Simulation summary

We ran r2SCAN+D3(BJ) on a 2D sheet of monoclinic HfSeTe (space group Pm) (1-layer-thick film) and found that its cleaving energy is 0.34 J/m2.
When a 2D sheet of rhombohedral MgSnGe2O6 (space group R3) (thickness of 3 layers) is calculated with vdW-DF2 (remark: doubtful: this method may have relaxed the cell to another structure than the given one), the cleaving energy is 0.36 J/m2.